r2SCAN predicts that ZrIr5 [Cmmm] has a plasma frequency of 5.25 eV, a rms Fermi velocity of 4.26 ×10⁵ m/s, a resistivity times mean free path of 8.57 ×10⁻¹⁶ Ω m², a lowest plasma frequency of 3.74 eV, a highest plasma frequency of 5.99 eV and a resistivity times mean free path along best axis of 6.79 ×10⁻¹⁶ Ω m².
r2SCAN predicts that Ni2AuAl3 [P4/mmm] has an elastic constant (C11) of 222 GPa, an elastic constant (C12) of 130 GPa, an elastic constant (C13) of 147 GPa, an elastic constant (C33) of 184 GPa, an elastic constant (C44) of 83.9 GPa and an elastic constant (C66) of 98.7 GPa.